Calculated properties

V$_3$Ge [No. 123] / DFT-HSE06 / formation energy -0.39 eV/atom [experimental value: V3Ge (cubic, Pm-3n): formation enthalpy = -141.2 kJ/mol (298 K)]
IrBiS [No. 198] / PET-MAD-S 1.6 (machine-learned potential) / formation energy -0.36 eV/atom
ZrHfGe$_2$Sb$_2$ [No. 99] / BEEF-vdW / formation energy -0.49 eV/atom
RbAlTe$_2$ [No. 140] / DFT-PBEsol / formation energy -0.76 eV/atom
Pb7STe6 [R-3m] / WC (remark: doubtful: it includes the strain energy of another functional's geometry) / formation energy -0.43 eV/atom
ScNi4Pb [Cmmm] / r2SCAN+rVV10 (remark: doubtful: it includes the strain energy of another functional's geometry) / formation energy -0.12 eV/atom
NbTiWSi6 [P2] / optB88-vdW (remark: doubtful: it includes the strain energy of another functional's geometry) / formation energy -0.35 eV/atom
KNa$_3$O$_2$ [No. 115] / r2SCAN+D4 (remark: doubtful: it includes the strain energy of another functional's geometry) / formation energy -1.30 eV/atom
BaAgSeF [No. 129] / DFT-PBEsol / formation energy -2.05 eV/atom
W2SiP [P4mm] / PET-OMat-S (machine-learned potential) / formation energy -0.27 eV/atom
Zn4STe3 [R3m] / DFT-PBEsol / formation energy -0.45 eV/atom
Al5NAs3Sb [Cm] / DFT-HSE06 / formation energy -0.51 eV/atom
Cd2ZnO3 [Cc] / DFT (LDA) / formation energy -1.26 eV/atom
ScRh$_2$PtB [No. 123] / DFT-r2SCAN / formation energy -0.86 eV/atom
CsNaCdO$_2$ [No. 12] / MACE-MPA-0 (machine-learned potential) / formation energy -1.25 eV/atom
ZnCd$_4$SSe$_4$ [No. 44] / SCAN+rVV10 / formation energy -0.70 eV/atom